Calculated properties

r2SCAN+rVV10 gives Mg on the Ga site at the 180° domain boundary on the (11-20) plane in wurtzite GaN (armchair IDB with a defect of charge -1 per 114 Å² of wall, coherent flat-wall migration) (remark: not checked against measurements) a barrier to domain-wall motion in the defect-free reference, same wall area of 2.263 eV.

r2SCAN on r2SCAN+rVV10 geometries predicts that the reaction Si-O + HF → Si-F + H-O of one molecule with one Si-O bond in La2Si2O7 in non-crystalline form (minimum over the sampled bonds of this type) (remark: barely checked against measurements; a learned potential made the glass; probably about 0.2 eV too low, to judge by coupled cluster on molecules; the search is unsure in glasses with a metal; the molecule may have easier ways to react; the attacked bond doesn't fully break) has an E(TS) − E(free molecule) − E(empty glass) of -0.43 eV.